DFT results

monoclinic yttrium scandium indium nitride (YScIn₂N₄) [C2/m]
functional: optB88-vdW
calculated widest gap near the Fermi level: 1.118 eV
calculated gap between filled and empty levels: 1.118 eV

rhombohedral BaPdInGa intermetallic [R3m], (112̄0) slab, 8.9 Å thick film
functional: HSE
work function: 3.16 eV

beta-MoGe₂, Ta_Mo, 1 out of 9
functional: r2SCAN+rVV10
density of states within about 0.4 eV of the Fermi level: 0.248 states/eV per atom

cubic RhAsSe [P2₁3]
functional: HSE
formation energy: -0.81 eV per atom

Sc8As3PTe3 [R-3m], neutral Sc vacancy (5-fold site), 30-atom cell
functional: HSE
remark: doubtful: the average over energy may be far from the value at the Fermi level itself, and can even change the other way
density of states within about 0.4 eV of the Fermi level: 0.430 states/eV per atom

Ta5Co [P2/m]
functional: SevenNet-l3i5 (machine-learned potential)
volume: 17.1 Å³ per atom

rhombohedral InGa₄As₃Sb₂ (112̄0) surface [R3m], 6.3 Å thick film
functional: GGA-PBEsol
ionization energy: 4.84 eV

NbTi2Te6 [C2/m]
functional: r2SCAN+SOC
density of states within about 0.4 eV of the Fermi level: 0.559 states/eV per atom

ZrNb2WN4 [P3m1], Ta substituting for Nb (site 1 of 2), 1 in 8
functional: HSE
substitution energy: 0.06 eV

tetragonal Cs₂PbCl₂At₂ (100) surface [I4/mmm], 5.7 Å thick film
functional: HSE
mean distance to the nearest neighbour: 3.102 Å
distance between the film's outermost nuclei: 3.331 Å
shortest distance between two atoms: 2.671 Å

monoclinic Sr₂NiPt₅Ga₈ intermetallic [Cm], middle dopant–dopant configuration
functional: r²SCAN
density of states within about 0.4 eV of the Fermi level: 0.415 states/eV per atom

Hg3Zn2Te5 [R3m]
functional: GGA-PBEsol
volume: 31.8 Å³ per atom

orthorhombic WRh₂Co intermetallic [Amm2]
functional: HSE
density of states within about 0.4 eV of the Fermi level: 0.369 states/eV per atom
spin polarisation near the Fermi level: 12.97 %
largest spin moment on one atom: 2.034 μB

Sr2CuO2Br [R-3m], (11-20) surface, 6.0 Å film
functional: r²SCAN
surface energy: 0.72 J/m²

tetragonal VFe₄Al₃ intermetallic [P4/mmm], In_Al (site 2 of 2), 1 out of 12
functional: GGA-PBEsol
remark: doubtful: the average over energy may be far from the value at the Fermi level itself, and can even change the other way
spin polarisation near the Fermi level: -41.43 %

rhombohedral lanthanum lutetium oxide (LaLuO₃) [R3̄], (0001) slab, 10.2 Å thick film
functional: HSE12s
electron affinity: 0.80 eV

tetragonal Sc₄FeZn₃ intermetallic [P4/mmm], (110) slab, 4.5 Å thick film
functional: GGA-PBEsol
surface energy: 1.43 J/m²

orthorhombic RuInPb intermetallic [Imma]
functional: r²SCAN
mean distance from Pb to its 10 nearest neighbours: 3.061 Å

tetragonal strontium scandium antimonide (SrScSb) [P4/nmm]
functional: GGA-PBEsol
volume: 29.1 Å³ per atom

B2 PdAl
functional: HSE
density of states within about 0.4 eV of the Fermi level: 0.235 states/eV per atom

trigonal RbMgSbBr₆ (112̄0) surface [P312], 14.1 Å thick film
functional: HSEsol
calculated band gap: 3.71 eV

MnFe₃Co intermetallic, film with its surfaces parallel to the (010) planes, film thickness ~8 Å, plane indexed on the ordered lattice, Ni replacing the outermost Mn atoms
functional: HSE
calculated band gap: 0.00 eV

orthorhombic WSiGe [Amm2]
functional: GGA-PBEsol
volume: 14.4 Å³ per atom

hexagonal hafnium palladium germanide (HfPdGe) [P6₃mc], Sn_Ge, 1 out of 12
functional: DFT-LDA
density of states within about 0.4 eV of the Fermi level: 0.263 states/eV per atom

cubic titanium gallium nitride (Ti₃Ga₂N) [P4₁32], S_N, 1 out of 4
functional: GGA-PBEsol
substitution energy: 0.76 eV

tetragonal Na₂LiPSe₄ (100) surface [I4̄], 10.7 Å thick film
functional: PBEsol+D3(BJ)
electron affinity: 3.87 eV

tetragonal sodium thallium oxide (NaTlO₂) [I4₁/amd], (101) slab, 4.3 Å thick film
functional: r2SCAN+rVV10
calculated band gap: 1.74 eV

trigonal ZrMoCN [P3], Mo_Zr⁰ (3-fold site), 36-site supercell
functional: MS1
density of states within about 0.4 eV of the Fermi level: 0.382 states/eV per atom

NbAu4 [I4/mmm]
functional: PET-OMat-S (machine-learned potential)
lowest optical phonon at the zone centre (negative if imaginary): 43.05 cm⁻¹

rhombohedral sodium cadmium arsenide (NaCd₄As₃) [R3̄m], Bi_Cd (4-fold site), 1 out of 16
functional: r²SCAN
lattice constant a: 4.518 Å
lattice constant c: 34.15 Å
mean distance from the doped site to its 4 nearest neighbours: 2.926 Å
change in volume per atom: 2.404 %

Ti2CoGa3 [P63/mmc], (10-10) surface, 4.3 Å film
functional: DFT-LDA
remark: doubtful: it includes the strain energy of another functional's geometry
surface energy: 1.90 J/m²

Ta4NbMo [P4/mmm]
functional: r2SCAN-L
calculated band gap: 0.00 eV